DFT results

crystal & space group & system & method & electronic density of states near the Fermi level (within about 0.4 eV) [states/eV per atom] \\
\hline
ScMoB$_2$ & Amm2 & neutral vacant Mo site, 28-atom supercell & HSE12+SOC & 0.298 \\